DFT results

According to PBEsol, RuCo2Si6 (space group I4/mmm) has a cell length a of 3.753 angstrom, a c-axis lattice parameter of 17.00 angstrom, a ρ_calc of 5.374 g/cc and a mean NN distance of 2.316 angstrom.
According to PBEsol, Ni₉Fe₂Mn (space group Cmmm) (+1.6% biaxial strain in the (001) plane) has a mean atomic volume of 10.8 A^3/atom.
According to MACE-MPA-0 (machine-learned potential), BiGaZr₂Te₂ (space group P4̄m2) has a formation energy of -0.66 eV/atom.
According to PBEsol, GaInS₃ (space group R32) (-0.8% biaxial strain in the (0001) plane) has an electron effective mass m* of 0.08 m₀.